First-principles data

formula  symmetry  system  method  remark  result
reaction Ir(EtCp)(chd)* → Ir(cyclo[CH2CHCHCHCHCH])(EtCp)* + H* on Ir(211) precovered with 7.7 NH per nm²  -  1.82 nm² cell, chd: 1,3-cyclohexadiene  RPBE//rev-vdW-DF2  an adsorbate's ring lies on the surface, and has nearly left its metal; the reactant is unbound in this method, so this means little  activation energy from the adsorbed reactant 0.81 eV
Si2CN4  #41  Mo substitutional on C, μ_Mo = -1.71 eV and μ_C = 0 eV, referenced to the elements  r2SCAN with HSE06 band edges  the host itself is unstable; the chemical potentials are unsure; not converged with the cell's size; not checked against measurements  defect formation energy ΔH_D,q (q = +2, E_F = E_V) 0.60 eV; defect formation energy ΔH_D,q (q = +1, E_F = E_V) 2.19 eV; defect formation energy ΔH_D,q (q = 0, E_F = E_V) 4.90 eV; defect formation energy ΔH_D,q (q = -1, E_F = E_V) 7.89 eV; defect formation energy ΔH_D,q (q = -2, E_F = E_V) 11.99 eV; formation energy for E_F in the middle of the band gap 4.90 eV